Calculated properties

According to HSE06@PBE, CdPbSSe (11-20) [P3m1, #156] (8.1 Å film) has a CBM depth below vacuum of 3.76 eV.
Experimentally, InP (F-43m) has an electron affinity of 4.35 eV. According to PBE, wurtzite InP (10-10) [P6₃mc, #186] (10.9 Å film) has a CBM depth below vacuum of 4.20 eV.
According to revTPSS, a sheet of ordered InTe₀.₅Se₀.₅ [C2/m, #12] (2 layers) has a CBM depth below vacuum of 3.99 eV.
According to r²SCAN, the (100) surface of GeSiO4 [P-421m] (8.5 Å film) has a CBM depth below vacuum of 5.04 eV.
At the HSE06@PBE level, ordered Sn₀.₅Ge₀.₅Se (11-20) [R3m, #160] (4.1 Å film) shows a CBM depth below vacuum of 3.65 eV.
At the PBE level, the (11-20) surface of ScInN2 [R-3m] (6.6 Å film) shows a CBM depth below vacuum of 3.99 eV.
At the optB88-vdW level, a sheet of Janus PtSSe [P3m1, #156] (2 layers) (remark: doubtful) shows a CBM depth below vacuum of 5.47 eV.
As measured, O2Si (amorphous) has an electron affinity of 0.9 eV (298 K). According to PBE, α-cristobalite O₂Si (001) [P4₁2₁2, #92] (8.6 Å film) has a CBM depth below vacuum of 3.99 eV.
At the LDA level, Ge₃Si₂Sn (010) [Imm2, #44] (6.1 Å film, hydrogen-capped) shows a CBM depth below vacuum of 3.18 eV.
According to r2SCAN+rVV10, a sheet of BrInO [Pmmn, #59] (1 layer) has a CBM depth below vacuum of 4.63 eV.
At the r²SCAN level, Si (111) (18.9 Å film, hydrogen-capped) shows a CBM depth below vacuum of 3.81 eV.
According to HSE06@PBE, ordered Ga₀.₅Al₀.₅P (11-20) [R3m, #160] (5.8 Å film) has a CBM depth below vacuum of 4.82 eV.
According to LDA, a sheet of ordered SnSe₀.₅S₁.₅ [P-3m1, #164] (1 layer) has a CBM depth below vacuum of 5.56 eV.
According to PBE, the (001) surface of alpha-Sn [Fd-3m] (11.4 Å film, hydrogen-capped) has a CBM depth below vacuum of 4.52 eV.
According to rVV10, ordered Si₀.₅Ge₀.₅ (010) [Pmm2, #25] (13.9 Å film, hydrogen-capped) has a CBM depth below vacuum of 3.68 eV.
According to LDA, a sheet of ordered In₀.₅Ga₀.₅S₀.₅Se₀.₅ [P3m1, #156] (1 layer) has a CBM depth below vacuum of 4.84 eV.